DFT results

According to HSE06, a (2 1 0)-oriented cubic barium stannate surface (Pm-3m, no. 221) (half a plane of BaO termination above SnO2, from the bulk band edges) has an electron affinity χ of 3.4 eV. Measurements on BaSnO3 (Pm-3m) find an electron affinity of 3.91 eV.
According to HSE06, a (1 0 1)-oriented V2Sr3H2O5 surface (Immm, no. 71) (H termination above Sr and H, from the bulk band edges) has an electron affinity χ of 0.8 eV.
At the HSE06 level, a (1 0 0)-oriented La2Ca3Si4 surface (P2_1/c, no. 14) (Si termination above La, from the bulk band edges) shows an electron affinity χ of 4.2 eV.
According to r2SCAN, the (100) surface of La2Si3O9 (C2/m) (ending in O over LaO, from the bulk band edges) has an electron affinity χ of 1.3 eV.